{"compound": "monoclinic HfO2", "system": "vanadium incorporated on the hafnium sublattice, net magnetization 0 μB (q = +1), 1 μB (q = 0)", "method": "HISS", "remark": "such values missed their lab check", "emission width at 0 K (electron capture at charge +1) [eV]": 0.57}